Simulation summary

With r²SCAN+U, we obtain for triclinic B15Ni8O32Sc [P1, triclinic] a magnetization M of 0.0 μB per atom.

With r²SCAN+rVV10, we obtain for orthorhombic Cd2CuGaTe4 [Pmn2_1, orthorhombic] a magnetization M of 0.0 μB per atom.

With DFT (r2SCAN), we obtain for orthorhombic Hg2Na5 [Ibam, orthorhombic] a magnetization M of 0.0 μB per atom.

Calculations on cubic Ge64Mg [P-43m, cubic] with r²SCAN+rVV10 yield a magnetization M of 0.0 μB per atom.

Calculations on tetragonal FeNi7 [P4/mmm, tetragonal] with DFT (r2SCAN) yield a magnetization M of 1.0 μB per atom.

With r²SCAN+rVV10, we obtain for monoclinic Ge8RuSn23Te32 [Cm, monoclinic] a magnetization M of 0.0 μB per atom.

With DFT (r2SCAN), we obtain for triclinic La36O72SeW5 [P-1, triclinic] a magnetization M of 0.0 μB per atom.

With hybrid DFT (HSE06), we obtain for In2Sn2O7 [Fd-3m] a magnetization M of 0.0 μB per atom.

Calculations on triclinic Mn4O24Sb4SnSr7 [P1, triclinic] with hybrid DFT (HSE06) yield a magnetization M of 0.4 μB per atom.

Calculations on cubic GdTl3 [Pm-3m, cubic] with DFT (r2SCAN) yield a magnetization M of 0.0 μB per atom.

With DFT (r2SCAN), we obtain for tetragonal Fe3Pd8 [I4/mmm, tetragonal] a magnetization M of 1.1 μB per atom.

With DFT (PBEsol), we obtain for tetragonal Ag16Mg7O32Po [I-4, tetragonal] a magnetization M of 0.0 μB per atom.